Calculated properties

K (Im-3m) by AM05 -> second-order elastic constant C33 3.9 GPa
ZnTiF6 (R-3), O on F's site, in the growth that favours it most by r2SCAN with HSE06 band edges -> formation energy in the +2 charge state with the Fermi level at the valence band maximum -0.95 eV
vanadium(III) fluoride (No. 15) by HSE -> largest unsigned sphere-projected magnetic moment among vanadium sites 1.54 μ_B
Sr2Au6GeSi (No. 59) by r²SCAN -> Si-site field-gradient asymmetry parameter 0.31
Ba3Mn3N5 (P-1) by r²SCAN -> antiferromagnetic-to-paramagnetic transition temperature 289 K, lowest magnon velocity 15 km/s
lanthanum iridium phosphide (LaIrP) (No. 198), Mössbauer hyperfine parameters of 193Ir by r²SCAN -> electric quadrupole splitting at the iridium nucleus 4.95 mm/s, principal component of the electric field gradient at the iridium site 32.1 ×10²¹ V/m², Ir-site field-gradient asymmetry parameter 0.00
huntite-type holmium aluminum borate, Si_Al center, in the growth that favours it most by r2SCAN with HSE06 band edges -> formation energy with the Fermi level at midgap 0.70 eV
strontium nickel silicide (Sr2NiSi) (No. 160) by r2SCAN+rVV10 -> calculated bandgap 0.00 eV
Hg3HfTe2F6 (No. 164) by r2SCAN+rVV10 -> principal component of the electric field gradient at the mercury site -63.7 ×10²¹ V/m², Hg-site field-gradient asymmetry parameter 0.25, magnitude of C_Q(Hg) 597 MHz, Hg NQR frequency ν_NQR (highest line) 301 MHz, principal component of the electric field gradient at the hafnium site 8.64 ×10²¹ V/m²
LaIrZn11 (C2/m) by r²SCAN -> principal component of the electric field gradient at the iridium site -3.77 ×10²¹ V/m², Ir-site field-gradient asymmetry parameter 0.20
barium gold oxide (BaAu2O4) (No. 88), Cl_O center, in equilibrium with the phases into which the crystal would decompose by r2SCAN with HSE06 band edges (remark: further charges may be stable) -> formation energy in the +1 charge state with the Fermi level at the valence band maximum 1.18 eV
sodium copper tin sulfide (NaCuSnS3) (No. 11) by r2SCAN shifted to the HSE06 gap -> absorption coefficient at 589 nm from direct transitions 10 per μm
R3m Sb2TeSe2(0001) on I41/a SrMoO4(101) by r2SCAN+rVV10 -> interfacial dipole 0.32 eV
ZnInON (No. 26), hole-type charge carriers by HSE06 with spin–orbit coupling -> thermoelectric power at room temperature and a carrier density of 1e+18 cm⁻³ 618 uV/K, thermoelectric power at room temperature and a carrier density of 1e+19 cm⁻³ 420 uV/K, thermoelectric power at room temperature and a carrier density of 1e+20 cm⁻³ 225 uV/K, thermoelectric power at room temperature and a carrier density of 1e+21 cm⁻³ 75 uV/K
LiMn5Br12 (C2/m) by r²SCAN -> Curie–Weiss temperature 26 K
CuC2NH2Br (No. 2), hole-type charge carriers by HSE06 with spin–orbit coupling -> thermoelectric power at 600 K and a carrier density of 1e+18 cm⁻³ 717 uV/K, thermoelectric power at 600 K and a carrier density of 1e+19 cm⁻³ 519 uV/K, thermoelectric power at 600 K and a carrier density of 1e+20 cm⁻³ 319 uV/K, thermoelectric power at 600 K and a carrier density of 1e+21 cm⁻³ 111 uV/K